* Au4Tl3Sn4 in Immm: r2SCAN meta-GGA ΔH$_{f}$ -0.09 eV per atom
* LuAg$_{16}$In$_{7}$B$_{8}$S$_{32}$ in I$\bar{4}$: HSE06 hybrid DFT ΔH$_{f}$ -0.49 eV per atom
* TiVO$_{4}$ in Pc: r2SCAN+U+rVV10 ΔH$_{f}$ -2.87 eV per atom
* Sc$_{3}$MgPt$_{2}$ in Pmc2$_{1}$: r2SCAN meta-GGA ΔH$_{f}$ -0.98 eV per atom
* iron(II) diphosphate in P2$_{1}$/c: r2SCAN+U ΔH$_{f}$ -2.23 eV per atom
* Ti$_{4}$SiN$_{2}$ in Cmcm: r2SCANh ΔH$_{f}$ -1.46 eV per atom
* Rb2Au3Ga2 in P21/c: r2SCAN meta-GGA ΔH$_{f}$ -0.33 eV per atom
* NaTlTe in Pnma: r2SCAN+rVV10 ΔH$_{f}$ -0.71 eV per atom